tetragonal CaAgF₄ (calcium silver fluoride) (space group No. 140) | optB88-vdW | volume per atom: 14 Å3/atom
monoclinic MnFe₅CoGe (manganese iron cobalt germanide) (space group No. 6) | DFT-PBEsol | calculated bandgap: 0.0 eV
orthorhombic Mo₂NiCuAl₆ intermetallic (space group No. 38) | mBEEF | mean density of states in a window of roughly ±0.2 eV centred on EF: 0.411 states/eV per atom
rhombohedral Rh₂CoNiAl₄ intermetallic (space group No. 166) | DFT-PBEsol | enthalpy of formation: -0.8 eV atom⁻¹